Simulation summary

t-HfO2 (100) slab in vacuum (P42/nmc, 12 cation layers), indexed with a = 3.6 Å, b = 3.6 Å, c = 5.2 Å, no adsorbates
functional: LDA on r2SCAN+rVV10 geometries
remark: not checked against measurements; it may have no barrier to the lower form; only metastable
surface energy per unit area (mean of both faces): 1.74 J m-2
E_rel (reference: bulk monoclinic P21/c): 446.5 meV per cation
absolute vacuum-level difference between the two surfaces: 0.90 eV